Calculated properties

optB88-vdW//rev-vdW-DF2 predicts that Mo(CO)₆* → Mo(CO)₅* + CO* on Mo(110) (remark: the same calculation in rev-vdW-DF2 missed its lab check) has an E_a from the adsorbed reactant of 0.03 eV and an energy of the activated complex relative to the reactant in the gas phase of -4.38 eV. rev-vdW-DF2 gives CH₃CCCCH₃(ads) → CH₃CCCCH₂(ads) + H(ads) on RhAl(110) with mixed Al/Rh termination a d(C–H) at the transition state for the bond being cleaved of 1.62 Å, an imaginary frequency of the transition state (magnitude, rigid slab) of 825 cm⁻¹, a net adsorbate charge at the transition state from Bader analysis of -1.24 e and a ZPE correction to E_a,fwd of -0.14 eV. ωB97M-V//ωB97X-D3(BJ) gives the reaction Ir(N₂)(g) + e⁻ → Ir(g) + N₂⁺(g) + 2e⁻ (remark: not checked against measurements) a reaction threshold energy from thermochemistry at 0 K of 16.77 eV. r2SCAN meta-GGA predicts that interstitial F in TiAlN2 (space group I41/amd) (most stable site, F takes a site of N and pushes that atom out, F next to 2 Al and 3 Ti and 1 N, host N displaced off the lattice sites) (remark: rough, from a coarse k-mesh) has a relaxation volume of 12.6 Å³. r2SCAN+rVV10//rev-vdW-DF2 gives the surface reaction between Al(CH₃)₃Cl* and RuCl₃* giving Al(CH₃)₂Cl* and Ru(CH₃)Cl₃* on ruthenium (0001) (remark: the same calculation in rev-vdW-DF2 missed its lab check; a bond is so stretched that an adsorbate may be little more than its pieces; the barrier may be far too high, as the path may not begin at the reactant's lowest pose; the path may not begin at the reactant's pose; only an estimate, as no saddle converged) an activation barrier with respect to the separately adsorbed reactants of 1.60 eV. r2SCAN meta-GGA gives an isolated 1.84 nm thick (111) slab of cobalt disilicide (space group Fm3̄m) (18 atomic layers, both faces Si-terminated and cut 0.77 Å above the next Co layer, with 8.2 H atoms/nm² adsorbed in an ordered layer on the top face) an adsorbate height h_H measured from the film's topmost atom of 0.95 Å, a minimum distance between adsorbed H and its nearest Co neighbor of 1.58 Å and a minimum distance between adsorbed H and its nearest Si neighbor of 1.72 Å. ωB97M(2)//PBE0-D3(BJ) gives the gas-phase reaction Cu(nacnac)(N2) → Cu(nacnac) + N2 (nacnac: N,N'-dimethyl-2,4-pentanediiminato) (remark: this method missed its lab check) a bond strength as the dissociation enthalpy at T = 298 K of 66.9 kJ/mol. RPBE predicts that migration of the aluminum self-interstitial along the Σ3 (111) symmetric grain boundary ([11̄0] tilt axis) in CsCl-type RuAl (remark: not checked against measurements; the defect's lowest form includes an antisite, and might come apart; a path might leave an antisite behind) has a lowest-direction migration energy relative to bulk of 1.23 eV and a migration barrier in the easiest direction minus the bulk's, plus the segregation energy of -2.55 eV.